Computed values

Crystal & Symmetry & System & Theory & Remark & Total magnetic moment per atom [μ_B/atom] & measured \\
\hline
Li2FeTe2 & P-4m2, #115 & biaxially strained by -1% in the (001) plane & DFT (PBEsol) & not the ground state & 0.8 & - \\
cubic VO & - & using the VN cell parameters & HSE06 hybrid DFT & - & 1.4 & - \\
CoFe & R-3m, #166 & - & DFT (PBE) & - & 2.0 & CoFe (Pm-3m): saturation moment per atom = 2.42 μB (ordered alloy) \\
PbRuO3 & Pm-3m, #221 & under 5 GPa pressure & DFT (PBE) & - & 0.3 & - \\
Cu2OSe & P-6m2 & - & HSE06 hybrid DFT & - & 0.1 & - \\
ScVCl6 & P-31m, #162 & - & vdW-DF-cx & - & 0.2 & - \\
VSnSe4 & - & two-dimensional (2D) nanosheet, +2% uniaxial strain along the shortest lattice vector & DFT (PBE) & - & 0.1 & - \\
VSnS2Se2 & - & sheet, -0.75% uniaxial strain in its plane, at right angles to a shortest lattice vector & AM05 & - & 0.1 & - \\
Pt2Co3AgAl6 & P-3m1, #164 & - & DFT (PBE) & - & 0.1 & - \\
W4VN5 & I4/m, #87 & under 3 GPa pressure & DFT (PBEsol) & doubtful & 0.2 & - \\
lepidocrocite (HFeO2) & Cmcm, #63 & under 10 GPa pressure & DFT (PBEsol) & not the ground state; doubtful: it relaxed to a cell whose proportions differ from the given one's by over 8% & 0.3 & - \\
MoFe2B4 & Immm, #71 & ε_[001] = +1.5%, uniaxial & LDA (VWN) & - & 0.2 & - \\
LaMnRuSi2 & I-4m2, #119 & - & DFT-LDA & - & 0.5 & - \\
AgIr3Ni2 & P3m1 & on the lattice of RuIr3Ni2 & RPBE & - & 0.3 & - \\
TaWCo6 & P4/mmm, #123 & ε_[110] = -3.6%, uniaxial & LAK & doubtful & 0.3 & - \\
Ta3Fe3C & Fd-3m & - & DFT (PBE) & - & 0.6 & - \\